Simulation summary

According to PET-MAD-S 1.6 (machine-learned potential), Ag$_{3}$FrS$_{2}$ (P-3m1) (remark: doubtful: it relaxed to a cell whose proportions differ from the given one's by over 8%) has an elastic constant C44 of 11.83 GPa, a Poisson's ratio (Hill average) of 0.258, a longitudinal speed of sound in a polycrystal of 2.225 km/s, a transverse speed of sound in a polycrystal of 1.272 km/s and an elastic Debye temperature of 132.4 K.
According to PET-OMat-S (machine-learned potential), AlWC$_{2}$ (P3m1) has an elastic constant C44 of 56.21 GPa, a Poisson's ratio (Hill average) of 0.361, a longitudinal speed of sound in a polycrystal of 5.734 km/s, a transverse speed of sound in a polycrystal of 2.673 km/s and an elastic Debye temperature of 383.1 K.